First-principles data

[PBEsol] ZnCd₃As₈ (C222, orthorhombic): mean distance from Zn to its 4 nearest neighbours = 2.528 Å
[LDA] Mg₂Zn₃CdO₆ (Cm, monoclinic): mean distance from Zn to its 4 nearest neighbours = 1.955 Å, mean distance from Cd to its 4 nearest neighbours = 2.154 Å
[PBEsol] Mg2Zn6S6SeTe (Cm): mean distance from Zn to its 4 nearest neighbours = 2.385 Å, mean distance from Mg to its 4 nearest neighbours = 2.491 Å
[PBEsol] MgZnSi₂N₄ (Pc, monoclinic): mean distance from Zn to its 4 nearest neighbours = 2.049 Å, mean distance from Mg to its 4 nearest neighbours = 2.079 Å
[PBE] Mg3Zn3GaAl3O12 (Cm): mean distance from Zn to its 4 nearest neighbours = 1.976 Å, mean distance from Mg to its 4 nearest neighbours = 1.963 Å